| Crystal | Method | Remark | Distance to the nearest Pt atom (at its lowest site) [Å] | Height above the clean surface's outermost atom (at its lowest site) [Å] | Bader charge (at its lowest site) [e] | Magnitude of its Hirshfeld spin moment (at its lowest site) [μB] | Energy in the hcp hollow less that in the fcc hollow [eV] |
|---|---|---|---|---|---|---|---|
| one Ag adatom on the Pt(111) surface biaxially compressed by 1.5% | r2SCAN+rVV10 | the program warned about an electronic state | 2.70 | 2.16 | 0.35 | 0.00 | 0.037 |